Computed values

α-Al2O3, V_Al defect, charge +2, spin 3/2, about C1 symmetry, nucleus: O with 4 Al at 1.86 to 2.06 Å, 2.29 Å from the atom with the most spin by HSE06 (remark: a lower, rearranged state exists; the state is in doubt) => ¹⁷O A-tensor eigenvalue of smallest magnitude -2.90 MHz, intermediate-magnitude principal value of the ¹⁷O hyperfine tensor -2.97 MHz, ¹⁷O A-tensor eigenvalue of largest magnitude -28.4 MHz, core spin-polarisation contribution to A_iso(¹⁷O) 6.94 MHz
baddeleyite-type HfO2, Sn_Hf-H_i, charge 0, spin 1/2, about C1 symmetry, nucleus: O with 3 Hf at 2.11 to 2.25 Å and 1 Sn at 2.18 Å, 2.18 Å from the atom with the most spin by HSE06 (remark: this charge is never the stable one) => ¹⁷O A-tensor eigenvalue of smallest magnitude -44.4 MHz, intermediate-magnitude principal value of the ¹⁷O hyperfine tensor -44.6 MHz, ¹⁷O A-tensor eigenvalue of largest magnitude -62.8 MHz, core spin-polarisation contribution to A_iso(¹⁷O) 4.08 MHz
alpha-quartz SiO2 [P3221], Sc on Si's site, charge +1, spin 1, about C1 symmetry, nucleus: O with 1 Si at 1.66 Å, with the most spin by HSE06 (remark: a lower, rearranged state exists) => ¹⁷O A-tensor eigenvalue of smallest magnitude 38.9 MHz, intermediate-magnitude principal value of the ¹⁷O hyperfine tensor 45.9 MHz, ¹⁷O A-tensor eigenvalue of largest magnitude -158 MHz, core spin-polarisation contribution to A_iso(¹⁷O) 58.6 MHz